Simulation summary

Calculations on a silver substitutional on magnesium (Ag_{Mg}) in CaMgGa2 in P4/mmm (site fraction 1/8) with PET-MAD-S 1.6 (machine-learned potential) yield a substitution energy of 0.43 eV.
With DFT-HSE06, we obtain for a neutral P-on-Ga antisite (site 3 of 3) in Ga3Al2N4P in Cm (30-atom cell) a calculated largest energy gap near the Fermi level of 1.515 eV and a calculated energy gap between occupied and unoccupied states of 1.515 eV.
With DFT (LDA), we obtain for the (11-20) surface of VMoMnFeAl in R3m (8.1 Å film) a mean density of states in a window of roughly ±0.2 eV centred on E_F of 0.917 states/eV per atom.
Calculations on a neutral Ti vacancy (next to 2 C and 3 O) in Ti8C4O3 in C2/m (30-atom cell) with DFT-r2SCAN yield an average outward movement of the atoms coordinating the defect site of 0.065 Å and a maximum atomic displacement in the host lattice of 0.107 Å.
With DFT (LDA), we obtain for Ge substituting for Al in MgAl2O4 spinel in Fd-3m (1 in 16) (remark: doubtful: it includes the strain energy of another functional's geometry) a substitution energy of 6.07 eV.
Calculations on CdI2-type CaI2 in P-3m1 with HSE06+D3 yield a calculated lowest direct bandgap of 5.199 eV and a harmonic average of the effective mass of holes over crystal directions of 0.871 m0.
Calculations on La3Pd2CuIn3 in P-62m with DFT-HSE06 (remark: doubtful: it includes the strain energy of another functional's geometry) yield a formation energy of -0.83 eV/atom.
With DFT-r2SCAN, we obtain for a (10-10) film of Ti4Nb3Pt2 (about 8 Å thick (on the ordered crystal's own axes), with Pd for the outermost Pt) a mean density of states in a window of roughly ±0.2 eV centred on E_F of 0.855 states/eV per atom.
Calculations on a vanadium substitutional on molybdenum in Mo2CrMn3 in R-3m (site fraction 1/8) with DFT-r2SCAN (remark: doubtful) yield a unit-cell parameter a of 4.888 Å, a lattice constant c of 11.43 Å, an average distance from the dopant site to its 16 nearest neighbors of 2.840 Å and a relative change in volume per atom of 6.619 %.
Calculations on a neutral vanadium monovacancy (v_{V}) in Hf4VC5 in I4/mmm (50-atom supercell, referenced to the pure elements) with DFT-r2SCAN yield a formation enthalpy of 4.76 eV.
Calculations on a lithium substitutional on palladium (Li_{Pd}) in LaPd2Al3 in P6/mmm (site fraction 1/12) with DFT-r2SCAN yield a unit-cell parameter a of 5.496 Å, a lattice constant c of 4.266 Å, an average distance from the dopant site to its 6 nearest neighbors of 2.704 Å and a relative change in volume per atom of 0.261 %.
Calculations on the (100) surface of AgZnAsO4 in I-4 (7.5 Å film) with r2SCAN+rVV10 (remark: doubtful: it includes the strain energy of another functional's geometry) yield a specific surface energy of 0.88 J/m^2.
Calculations on Fe5Co6Si in Immm with HSE12s yield a net magnetic moment μ of 2.17 μ_B/atom.
With r2SCAN+D4, we obtain for Ba2Sr2P2O in I4/mmm an electron band mass of 0.27 m0.
Calculations on Zr substituting for Hf in HfTiGe in P4/nmm (1 in 8) with DFT-PBEsol yield a mean density of states in a window of roughly ±0.4 eV centred on E_F of 0.768 states/eV per atom.
Calculations on an iron substitutional on germanium (Fe_{Ge}) in GeAs2Te4 in R-3m (14.3% Fe-doped) with TM yield a calculated largest energy gap near the Fermi level of 0.276 eV and a calculated energy gap between occupied and unoccupied states of 0.276 eV.
Calculations on Ag substituting for Rh in RhPdCuIn in F-43m (1 in 8) with DFT-r2SCAN yield a mean density of states in a window of roughly ±0.4 eV centred on E_F of 0.296 states/eV per atom.
Calculations on a (10-10)-oriented Cs3Cl2Br surface in P-3m1 (film 12.8 angstroms in thickness) with PBEsol+D3(BJ) yield a VBM depth below vacuum of 4.77 eV.
Calculations on InAl4AsSb3P in Cm with DFT-PBEsol yield an electron band mass of 0.12 m0.
Calculations on La4RuAu3 in Pmm2 with DFT-r2SCAN yield a formation energy of -0.75 eV/atom.
With rVV10, we obtain for a neutral selenium monovacancy (v_{Se}) (site 2 of 2) in VSe2 in P6_3/mmc (cell size N_atoms = 36) a mean density of states in a window of roughly ±0.4 eV centred on E_F of 0.642 states/eV per atom, a spin polarization near the Fermi level of 6.70 %, a net μ_spin per cell of 8.77 μB and a maximum site-projected spin moment of 0.904 μB.
With DFT (LDA), we obtain for a (1 0 0)-oriented NaLiZnO2 surface in C2/m (film 21.1 angstroms in thickness) a calculated lowest direct bandgap of 1.784 eV.
Calculations on LaZnNiGe2 in I-4m2 with DFT-PBEsol (remark: without LO-TO splitting) yield an ω_max(Γ) of 242 cm^-1.
With OFR2, we obtain for a (0 0 1)-oriented TaV2Si6 surface in C222 (film 19.2 angstroms in thickness) a mean density of states in a window of roughly ±0.2 eV centred on E_F of 0.532 states/eV per atom.